{"formula": "C", "sg": "Fd-3m", "case": "interstitial Al, charge -1, no free-carrier scattering, 1e20 defects/cm³, 300 K, relaxation-time approximation", "xc": "PBEsol (partly with r²SCAN force constants) + T-matrix and Boltzmann transport", "remark": "the same calculation in r2SCAN missed its lab check on dopants that give free carriers; from a small supercell, whose images affect the defect strongly", "phonon frequency f_50 at 50% of the accumulated κ_ph [THz]": 4.3, "Λ_ph at 50% cumulative κ_ph [nm]": 2300}
{"formula": "zinc-blende ZnSe", "case": "Be-on-Zn substitution, BTE-RTA at 300 K, neutral defect density of 1e20 cm^-3", "xc": "r²SCAN + T-matrix and Boltzmann transport", "remark": "this method missed its lab check; a lower structure may have been missed; this charge state may not be the stable one", "phonon frequency f_50 at 50% of the accumulated κ_ph [THz]": 1.3, "Λ_ph at 50% cumulative κ_ph [nm]": 130}
{"formula": "beta-Si3N4", "case": "Fe interstitial, RTA at 300 K, q = +1, S = 3/2, n_def = 1×10²⁰ cm⁻³, without phonon–carrier scattering", "xc": "r²SCAN + T-matrix and Boltzmann transport", "remark": "this method missed its lab check on dopants that give free carriers; the defect's scattering is probably a little low; leaves out scattering by the defect's spin or reorientation; this method makes the pure crystal's conductivity far too high", "phonon frequency f_50 at 50% of the accumulated κ_ph [THz]": 5.9, "Λ_ph at 50% cumulative κ_ph [nm]": 130}
{"formula": "Si-I", "case": "N substitutional, charge state 0, 1 unpaired spin, N displaced from the lattice site, defect density 1e20 cm⁻³, RTA at 300 K", "xc": "r²SCAN + T-matrix and Boltzmann transport", "remark": "this method missed its lab check; leaves out scattering by the defect's spin or reorientation", "phonon frequency f_50 at 50% of the accumulated κ_ph [THz]": 1.7, "Λ_ph at 50% cumulative κ_ph [nm]": 1500}
{"formula": "4H-SiC", "case": "vanadium-on-C substitution, 4H polytype, quasi-cubic (k) C site, neutral, 3 unpaired electrons, V relaxed off the site, like an interstitial beside a vacancy, 1e20 defects/cm³, 300 K, relaxation-time approximation", "xc": "HSE06 (partly with r²SCAN force constants) + T-matrix and Boltzmann transport", "remark": "the same calculation in r2SCAN missed its lab check; leaves out scattering by the defect's spin or reorientation; from a small supercell, whose images affect the defect strongly", "phonon frequency f_50 at 50% of the accumulated κ_ph [THz]": 2.4, "Λ_ph at 50% cumulative κ_ph [nm]": 1900}
{"formula": "zinc-blende GaAs", "case": "Mo interstitial, BTE-RTA at 300 K, neutral defect density of 1e20 cm^-3", "xc": "r²SCAN + T-matrix and Boltzmann transport", "remark": "this method missed its lab check", "phonon frequency f_50 at 50% of the accumulated κ_ph [THz]": 1.3, "Λ_ph at 50% cumulative κ_ph [nm]": 280}
{"formula": "B1 MgO", "case": "Bi-on-Mg substitution, BTE-RTA, T = 300 K, q = +1, n_def = 1e20 cm⁻³, carrier-phonon scattering not included", "xc": "PBEsol (partly with r²SCAN force constants) + T-matrix and Boltzmann transport", "remark": "the same calculation in r2SCAN missed its lab check on dopants that give free carriers; the defect's scattering is probably a little low", "phonon frequency f_50 at 50% of the accumulated κ_ph [THz]": 6.6, "Λ_ph at 50% cumulative κ_ph [nm]": 17}
{"formula": "cubic InAs", "sg": "F-43m, No. 216", "case": "Sc-on-In substitution, BTE-RTA at 300 K, neutral defect density of 1e20 cm^-3", "xc": "r²SCAN + T-matrix and Boltzmann transport", "remark": "this method missed its lab check; the host's gap nearly or wholly closes in this functional", "phonon frequency f_50 at 50% of the accumulated κ_ph [THz]": 0.97, "Λ_ph at 50% cumulative κ_ph [nm]": 320}
{"formula": "zinc-blende Ge0.5Si0.5", "sg": "F-43m, No. 216", "case": "vacancy on the Si sublattice, single-mode RTA at T = 300 K, ordered approximant, net defect charge +2 e, 1×10²⁶ defects/m³, e-ph scattering omitted", "xc": "r²SCAN + T-matrix and Boltzmann transport", "remark": "this method missed its lab check on dopants that give free carriers; the change in the bonds probably reaches beyond the atoms calculated; the real, disordered material conducts heat much less well; a lower structure may have been missed; this charge state may not be the stable one; rough, as an atom is too loosely held to be harmonic; sensitive to a small gap between the defect's levels", "phonon frequency f_50 at 50% of the accumulated κ_ph [THz]": 2.0, "Λ_ph at 50% cumulative κ_ph [nm]": 53}
{"formula": "ZnInGaO4", "sg": "R3m, No. 160", "case": "W-on-Ga substitution, single-mode RTA at T = 300 K, ordered approximant, net defect charge +3 e, 1×10²⁶ defects/m³, e-ph scattering omitted", "xc": "PBEsol (partly with r²SCAN force constants) + T-matrix and Boltzmann transport", "remark": "the same calculation in r2SCAN missed its lab check on dopants that give free carriers; the defect's scattering is probably a little low; the real, disordered material conducts heat much less well", "phonon frequency f_50 at 50% of the accumulated κ_ph [THz]": 1.3, "Λ_ph at 50% cumulative κ_ph [nm]": 240}
{"formula": "wurtzite AlN", "sg": "P6_3mc, No. 186", "case": "vanadium-on-Al substitution, neutral defect with 2 unpaired electrons, concentration 1 × 10²⁰ cm⁻³, T = 300 K, RTA", "xc": "r²SCAN + T-matrix and Boltzmann transport", "remark": "this method missed its lab check; leaves out scattering by the defect's spin or reorientation", "phonon frequency f_50 at 50% of the accumulated κ_ph [THz]": 3.6, "Λ_ph at 50% cumulative κ_ph [nm]": 440}
{"formula": "diamond-cubic Ge", "sg": "Fd-3m", "case": "interstitial Al, charge +1, no free-carrier scattering, 1e20 defects/cm³, 300 K, relaxation-time approximation", "xc": "HSE06 (partly with r²SCAN force constants) + T-matrix and Boltzmann transport", "remark": "the same calculation in r2SCAN missed its lab check on dopants that give free carriers; from a small supercell, whose images affect the defect strongly", "phonon frequency f_50 at 50% of the accumulated κ_ph [THz]": 1.1, "Λ_ph at 50% cumulative κ_ph [nm]": 1000}